Within DFT (PBEsol), cubic AgBC4N4 (No. 215) is found to have a lowest ω_opt(Γ) (< 0 if imaginary) of 51.61 1/cm.
Within WC, tetragonal LaRu2B2 (No. 139) is found to have a theoretical band gap of 0.00 eV.
Within HSE03, trigonal ordered Mg0.375Zn0.625O (No. 156) is found to have a theoretical E_g^dir of 2.812 eV.
Within DFT (PBEsol), orthorhombic SrScAlTeSe3 (No. 39) is found to have an average volume per atom of 28.3 Å3/atom.
Au2HgSiSSe3 (Cm) was studied in r2SCAN meta-GGA, where its lowest ω_opt(Γ) (< 0 if imaginary) equals 17.54 1/cm.
Within DFT (PBEsol), tetragonal ScCu5S (No. 123) is found to have a B_0 of 113 GPa.
Na2PtSe2 (Cmc21) was studied in DFT (PBEsol), where its average volume per atom equals 22.3 Å3/atom.
monoclinic ordered Mg0.5Zn0.5SiAs2 (No. 7) was studied in r2SCAN meta-GGA, where its average volume per atom equals 22.5 Å3/atom.
Within DFT (PBEsol), monoclinic ordered KNa0.5Li0.5ZnO2 (No. 8) is found to have a conduction-band effective mass of 0.33 m₀.
Au2Cu3 (I4/mmm) (at 6 GPa) was studied in OFR2, where its average volume per atom equals 13.2 Å3/atom.
tetragonal GaB2N2P (No. 119) (-1.2% biaxial strain parallel to (001)) was studied in PET-OMat-S (machine-learned potential), where its average volume per atom equals 9.6 Å3/atom.
rhombohedral ordered SnS0.2Se0.4Te0.4 (No. 160) was studied in HSE06 hybrid DFT, where its theoretical E_g^dir equals 0.368 eV.
Within DFT (PBEsol), tetragonal AgCd2GaSe4 (No. 82) (remark: without LO-TO splitting) is found to have a maximum zone-center phonon frequency (no LO-TO splitting) of 237 1/cm.
SrSnCl6 (Fm-3m) was studied in DFT (PBEsol), where its polycrystalline Poisson's ratio ν (Hill average) equals 0.348.
rhombohedral Cu2ZrCl6 (No. 146) was studied in r²SCAN+D3(BJ), where its lowest ω_opt(Γ) (< 0 if imaginary) equals 55.47 1/cm.
Within SevenNet-0 (machine-learned potential), trigonal ordered Mg0.5Hg0.5S (No. 156) (remark: without LO-TO splitting) is found to have a maximum zone-center phonon frequency (no LO-TO splitting) of 327 1/cm.
Within DFT (PBEsol), monoclinic PtPdIn (No. 12) is found to have a heat of formation of -0.47 eV atom⁻¹.
Within r2SCAN meta-GGA, InGa2AlAs4 (I-4) is found to have a G_H of 41.54 GPa, a VRH-averaged elastic modulus E of 104.0 GPa, a second-order elastic constant C11 of 108.6 GPa, a second-order elastic constant C12 of 50.39 GPa and a second-order elastic constant C13 of 50.67 GPa.
rhombohedral MgPb3S3Se (No. 160) was studied in DFT (PBEsol), where its conduction-band effective mass equals 0.25 m₀.
Within BEEF-vdW, hexagonal InCu (No. 194) is found to have a theoretical band gap of 0.00 eV.
Within HSE06 hybrid DFT, MgCO3 (P321) (-1% uniaxial strain along [0001]) is found to have a theoretical band gap of 6.97 eV.
Within DFT (PBEsol), trigonal TiW5Al2C4 (No. 156) is found to have a lowest ω_opt(Γ) (< 0 if imaginary) of 40.77 1/cm.
Within r2SCAN meta-GGA, BeZnTe2 (Pmn21) (-1.2% uniaxial strain along [001]) is found to have a theoretical band gap of 2.23 eV.
Within r²SCAN+D3(BJ), rhombohedral PSeBr (No. 160) (remark: without LO-TO splitting) is found to have a maximum zone-center phonon frequency (no LO-TO splitting) of 371 1/cm.